Simulation summary

## hexagonal InGaO3 [P63/mmc], (10-10) surface, 5.8 Å film
HSE06@PBE results
calculated direct band gap: 2.874 eV
measured: bulk InGaO3 (β-Ga2O3 type, C2/m): band gap = 3.3 eV (approximate)

## S3 Se1 Sn1 Zr1 [#156], neutral v$_{Se}$ center, 24-atom supercell, referenced to the pure elements
MS2 results
remark: doubtful: it includes the strain energy of another functional's geometry
E$_{form}$: 1.61 eV

## C2 Ni1 Y1(010) slab [#38], 4.5 Å slab
r2SCAN results
mean distance to the closest neighbouring atom: 1.756 Å
film thickness measured between the outermost atomic centers: 3.206 Å
minimum atomic pair distance r$_{min}$: 1.350 Å

## Al3 Cu1 [#123], In$_{Al}$ center (next to 12 Al), 1 of 24 replaced
r2SCAN+SOC results
remark: doubtful: it includes the strain energy of another functional's geometry
substitution energy: 0.78 eV

## cesium strontium chloride (CsSrCl$_{3}$) [#63]
PBE results
a-axis lattice constant: 4.392 Å
unit-cell edge length b: 14.89 Å
c: 10.90 Å
crystallographic density D$_{x}$: 3.046 g/cc
mean distance to the closest neighbouring atom: 3.024 Å
average distance from Cs to its 8 nearest neighbors: 3.620 Å

## wurtzite indium mononitride(10$\bar{1}$0) slab [#186], 6.1 Å slab
PBEsol results
CBM depth below vacuum: 4.61 eV
measured: InN (P63mc): electron affinity = 5.8 eV

## titanium(IV) selenide (TiSe$_{2}$), 2D form
PBE results
mean density of states in a window of roughly ±0.4 eV centred on E$_{F}$: 0.275 states/eV per atom

## C4 Ga1 In1 Mg2 Sc2 [#121]
PBEsol results
remark: doubtful: the cell and its end members may not have kept one structure
enthalpy of mixing ΔH$_{mix}$ from the P$\bar{4}$m2 end members MgScInC$_{2}$ and MgScGaC$_{2}$: 5.404 meV/atom